Calculations on C1 N1 Nb1 Zr1 in R3m, rhombohedral with r2SCAN yield a density of 7.432 g/cm³, a mean distance to the nearest neighbour of 2.249 Å, a lattice constant a of 3.208 Å, a lattice constant c of 15.80 Å and a mean distance from the Nb site to its 6 nearest neighbours of 2.249 Å.
Calculations on Sc2TeSe in R3m with rev-vdW-DF2 (remark: doubtful: it includes the strain energy of another functional's geometry) yield an energy relative to the P63/mmc structure of 42.55 meV/atom.